formula, space group, case, theory, result
orthorhombic Ge1 Mg1 Sb2, Pna2₁, +0.5% isotropic strain within the (001) plane, DFT (PBEsol), unit-cell edge length a 7.643 angstrom; b-axis length 9.057 angstrom; c-axis lattice parameter 7.263 angstrom; calculated density 4.498 g/cm³; ⟨dNN⟩ 2.681 angstrom; distance from germanium to the closest atom in its first coordination shell 2.635 angstrom
W4S5Se3, P3m1, "-3% biaxial strain in the (0001) plane, other dimensions held", DFT (PBE), direction-averaged hole mass mh (harmonic mean) 1.241 m_e
cubic Hf1 W1, Pm-3m, -, DFT (PBEsol), mean density of states in a window of roughly ±0.2 eV centred on EF 1.523 states/eV per atom; mean Fermi velocity ⟨vF⟩ 5.152 10⁵ m/s
hexagonal Ge1 Pb1, P6₃/mmc, -, PW91, mean density of states in a window of roughly ±0.2 eV centred on EF 0.575 states/eV per atom; mean Fermi velocity ⟨vF⟩ 9.702 10⁵ m/s; energy relative to the I-4m2 phase 7.82 meV atom⁻¹
monoclinic Al2 Ga1 P3, Cc, -, DFT (PBEsol), cell volume per atom 20.4 Å3/atom
hexagonal C3 Nb1 V4, P6₃/mmc, at 5 gigapascals, rev-vdW-DF2, theoretical energy band gap 0.00 eV
trigonal Cd1 Hg1 Te3 Zn1, P3m1, +0.8% strain applied along the [11-20] axis, Stillinger-Weber (force field), strain energy Es 0.352 meV atom⁻¹; uniaxial stress σ (positive in tension) 0.455 GPa
monoclinic Ba1 Fe2 I2 P2, C2/m, constrained to the BaFe₂P₂Br₂ lattice, DFT (PBEsol), magnetic moment per atom 0.35 Bohr magnetons per atom